At the r²SCAN+rVV10 level, ZrO2:Sc,H (P21/c monoclinic) with 6.25% cation-site Sc and 3.12% anion-site H (stress-free, one quasi-random Zr30Sc2O62H2 cell) shows a tr(ε^S)/3 (static, relative) of 19.1, a lowest principal clamped static permittivity ε^S of 15.9, an intermediate principal component of the static permittivity tensor (clamped) of 20.1 and a largest principal static dielectric constant at fixed strain of 21.2.
At the r²SCAN+rVV10//rev-vdW-DF2 level, atomic H on mixed-terminated (Al/Co) CoAl(110) precovered with 14.3 Al/nm² (0.91 nm² cell) (remark: the same calculation in rev-vdW-DF2 missed its lab check on clean surfaces; the slab's lower magnetic state isn't used) shows a ΔE_form, H2(g) reference of -0.48 eV and a ΔE_ads relative to the clean surface (positive = weaker adsorption) of 0.37 eV.
According to r²SCAN ΔSCF on r²SCAN+rVV10 geometries, a surface O atom (bonded to H and Zn; accepting an H bond from O; 0.2 Å above the adsorbate-free surface's top heavy atom) beside the adsorbed product of the step O-H* + SnBr4 → O-SnBr3* + HBr on hydroxylated wz-ZnO(0001) (5.6 μ-OH nm⁻²) (coverage 0.92 per nm²) (remark: its lab check passed, but had no case like this; the slab has an unscreened polarization field; the product may have lower forms) has a ΔBE_final(O 1s) vs. substrate peak of 1.05 eV.
According to RPBE//rev-vdW-DF2, CH3CH(CH3)OH* dissociation to CH3CH(CH3)O* + H* on CH2CHCHCH2/Mo(110) with 1.8 CH2CHCHCH2 species/nm² (1.12 nm² cell) (remark: the layer has a lower arrangement that the search missed; the reactant is unbound in this method, so this means little) has a forward activation barrier from the adsorbed reactant of 0.36 eV.